Calculated properties

Q: What does rev-vdW-DF2 give for H_Ir in IrSi(011) (Si-terminated, site depth 0.6 Å) (b < a < c, H at the edge of the vacancy, including the vacancy formation energy) (remark: metastable, as the impurity lies lower away from the site)?
A: The H height above the topmost atoms of the clean surface is -0.57 Å, the off-site displacement of H is 1.14 Å, the d_min(H–Ir) is 1.66 Å, the d_min(H–Si) is 1.98 Å, the net charge on hydrogen (Bader partitioning) is -0.15 e and the max. host atom displacement is 0.60 Å.